Simulation summary

## LiSnAs (No. 166)
r²SCAN results
E_form: -0.44 eV atom⁻¹

## WPdNi4 (No. 216)
GGA-PBEsol results
mean atomic volume: 11.7 Å^3/atom

## MgHg2Zn2S5 (No. 119)
GGA-PBEsol results
effective mass of electrons: 0.12 m_0

## ZrNiCu4 (No. 216)
EAM (force field) results
mean atomic volume: 12.7 Å^3/atom

## Na2LiAg3C6 (R32), +2.25% uniaxial strain along [11-20], other dimensions held
r²SCAN results
static relative permittivity: 5.0

## Ba4SbTe2Cl (No. 139)
r²SCAN+D3(BJ) results
remark: doubtful
static relative permittivity: 15.7

## Y2PtPd (No. 225)
GGA-PBEsol results
wavenumber of the lowest-lying optical phonon at the Brillouin zone centre (negative if imaginary): 59.55 1/cm
electron-phonon coupling strength λ: 0.354
mean free path of electrons at 300 K: 8.404 nm

## InAlSeS (No. 156)
r²SCAN+D3(BJ) results
calculated bandgap: 1.62 eV

## Rb2TlI3 (No. 71), (001)-plane biaxial strain: -0.75%
r²SCAN results
calculated bandgap: 3.80 eV

## MgRh2Ga (No. 225)
PBEsol+DMFT results
calculated bandgap: 0.00 eV

## Na3SbTe3 (No. 160)
LDA results
E_form: -0.56 eV atom⁻¹

## HfRuNiAl (No. 216)
vdW-DF3-opt2 results
remark: without LO-TO splitting
ω_max(Γ): 281 1/cm

## SiSSe (No. 46), (010)-plane biaxial strain: -1%
HSE06+D3 results
calculated smallest valence-to-conduction band gap at the same k-point: 3.797 eV

## AlGa2P3Ge3S3 (No. 157)
rVV10 results
mean atomic volume: 22.6 Å^3/atom

## LaTi2Ir2 (I4/mmm)
TM results
E_form: -0.67 eV atom⁻¹

## chalcopyrite cadmium silicon diphosphide, [100] axis strained uniaxially by +0.5%
GGA-PBEsol results
wavenumber of the lowest-lying optical phonon at the Brillouin zone centre (negative if imaginary): 64.02 1/cm

## MgZrRuRh (No. 216)
LDA results
electronic density of states near the Fermi level (within about 0.2 eV): 0.577 states/eV per atom
average band velocity magnitude at EF: 5.120 10⁵ m/s

## C3S2 (Cmce)
HSE06+D3 results
mean atomic volume: 23.4 Å^3/atom

## NiAs-type NbS (P63/mmc), +1.5% biaxial strain in the (10-10) plane
HSE results
wavenumber of the lowest-lying optical phonon at the Brillouin zone centre (negative if imaginary): 138.5 1/cm

## CsRb2NbSe3Te (No. 8)
GGA-PBEsol results
wavenumber of the lowest-lying optical phonon at the Brillouin zone centre (negative if imaginary): 32.20 1/cm

## Zr2VMo (R-3m)
GGA-PBEsol results
electronic density of states near the Fermi level (within about 0.4 eV): 1.373 states/eV per atom
polycrystalline shear modulus in the Voigt-Reuss-Hill approximation: 36.88 GPa
E_Hill: 101.5 GPa
elastic tensor component C11: 185.6 GPa
elastic tensor component C12: 109.2 GPa
elastic tensor component C13: 112.1 GPa

## ZnIn4Sb4S (No. 160)
GGA-PBEsol results
remark: doubtful: the cell is unstable against strain in DFT
elastic tensor component C11: 42.77 GPa
elastic tensor component C12: 60.79 GPa
elastic tensor component C13: 26.57 GPa
elastic tensor component C33: 82.31 GPa
elastic tensor component C44: 16.35 GPa

## ZnCdSn2P3As (No. 1)
DD-r²SCANH results
calculated bandgap: 1.19 eV

## Zr3Sc3Ru2Pd4 (I4/mmm), +1.6% biaxial strain in the (110) plane
r²SCAN+SOC results
electronic density of states near the Fermi level (within about 0.4 eV): 0.644 states/eV per atom
average in-plane stress (tensile positive): 3.549 GPa